{"formula": "Al impurity replacing Hf at the 180° DW on (010) in the polar o-phase (Pca2_1) of HfO₂", "case": "tetragonal pattern preserved, polar layers aligned, ε = -2% biaxial ⊥ polar axis, q = -1, site (0, 0, 0) in the non-polar parent cell, 52 Å² of wall per defect, O kept within its cation tetrahedron during wall motion", "xc": "r2SCAN on r2SCAN+rVV10 geometries", "remark": "not checked against measurements; the wall slides freely from some places; a well on the path isn't counted; uncorrected for its images' field, which can attract the wall", "highest overall energy barrier for domain-wall motion past the defect in the easier direction [eV]": 0.407, "overall energy barrier for the domain wall to pass the defect, harder direction [eV]": 0.407}
{"formula": "substitutional Mg on the Al site with a paired N vacancy at the 180° domain boundary on the (112̄0) plane in wurtzite AlN", "case": "inversion boundary with armchair geometry, translated as a flat plane, one defect of charge +2 per 107 Å² of boundary, on sites (0.333, 0.667, 0) and (-0.333, 0.333, 0) of the nonpolar prototype cell", "xc": "r2SCAN on r2SCAN+rVV10 geometries", "remark": "not checked against measurements; uncorrected for its images' field, which can attract the wall", "highest overall energy barrier for domain-wall motion past the defect in the easier direction [eV]": 2.344, "overall energy barrier for the domain wall to pass the defect, harder direction [eV]": 2.573}
{"formula": "V_O point defect at the 180° DW on (010) in o-HfO₂ (Pca2_1)", "case": "with the tetragonal pattern kept and the polar layers in register, at -2% biaxial strain across the polar axis, charge +2, defect at (0.25, 0.75, 0.25) of the non-polar parent's cell, 3-fold O site, one defect per 52 Å² of wall, wall moving with oxygen staying in its cation tetrahedron", "xc": "r2SCAN on r2SCAN+rVV10 geometries", "remark": "not checked against measurements; the periodic cell distorts the wall's potential step; the wall slides freely from some places; uncorrected for its images' field, which can attract the wall", "highest overall energy barrier for domain-wall motion past the defect in the easier direction [eV]": 0.880, "overall energy barrier for the domain wall to pass the defect, harder direction [eV]": 0.904}